cubic Kr (Fm-3m)
functional: rVV10
bulk modulus: 6 GPa
experimental value: Kr (fcc, Fm-3m): bulk modulus = 3.5 GPa (low temperature)

tetragonal La2Ni3ZnSb4 (P-4m2)
functional: AM05
remark: doubtful: it includes the strain energy of another functional's geometry
energy of formation: -0.5 eV/atom